DFT results

1. NdMgAg₂ [R3̄m], pair: Mg Nd: PET-OMat, in a cluster expansion on structures that the potential relaxed and DFT didn't order–disorder Tc (MLIP cluster expansion) 2478 K, T for full site disorder (MLIP-based CE) 2622 K, cluster-expansion antisite content at 1000 K based on a machine-learning force field 0.2 %, ordering energy from an MLIP-based cluster expansion 65 meV atom⁻¹
2. PdGeTeO₆ [P312], pair: Ge Te: PET-OMATPES, in a cluster expansion on structures that the potential relaxed and DFT didn't order–disorder Tc (MLIP cluster expansion) 2495 K, T for full site disorder (MLIP-based CE) 2681 K, cluster-expansion antisite content at 1000 K based on a machine-learning force field 0.0 %, ordering energy from an MLIP-based cluster expansion 62 meV atom⁻¹
3. A-site-ordered perovskite Cu₃Mn₄ThO₁₂, pair: Cu Mn: PET-OMATPES, in a cluster expansion on structures that the potential relaxed and DFT didn't order–disorder Tc (MLIP cluster expansion) 2730 K, cluster-expansion antisite content at 1000 K based on a machine-learning force field 1.6 %, ordering energy from an MLIP-based cluster expansion 59 meV atom⁻¹
4. Sc₄Pt₇Ga₆ [Im3̄m], pair: Ga Pt: PET-MAD, in a cluster expansion on structures that the potential relaxed and DFT didn't (remark: or higher) order–disorder Tc (MLIP cluster expansion) 4000 K, T for full site disorder (MLIP-based CE) 4000 K
5. MgAu₆Sb [P4/mmm], pair: Au Sb: PET-MAD, in a cluster expansion on structures that the potential relaxed and DFT didn't order–disorder Tc (MLIP cluster expansion) 871 K, T for full site disorder (MLIP-based CE) 3408 K, cluster-expansion antisite content at 1000 K based on a machine-learning force field 43.3 %, ordering energy from an MLIP-based cluster expansion 29 meV atom⁻¹
6. RuSeS [P2₁3], pair: S Se: PET-MAD, in a cluster expansion on structures that the potential relaxed and DFT didn't order–disorder Tc (MLIP cluster expansion) 336 K, T for full site disorder (MLIP-based CE) 351 K, cluster-expansion antisite content at 1000 K based on a machine-learning force field 50 %, ordering energy from an MLIP-based cluster expansion 15 meV atom⁻¹
7. Fe₂Ir₂Al [I4/mmm], pair: Al Fe: PET-OMATPES, in a cluster expansion on structures that the potential relaxed and DFT didn't order–disorder Tc (MLIP cluster expansion) 3429 K, cluster-expansion antisite content at 1000 K based on a machine-learning force field 1.6 %, ordering energy from an MLIP-based cluster expansion 116 meV atom⁻¹
8. MnNiGe [P4/nmm], pair: Mn Ni: PET-OMATPES, in a cluster expansion on structures that the potential relaxed and DFT didn't order–disorder Tc (MLIP cluster expansion) 2945 K, cluster-expansion antisite content at 1000 K based on a machine-learning force field 0.9 %, ordering energy from an MLIP-based cluster expansion 114 meV atom⁻¹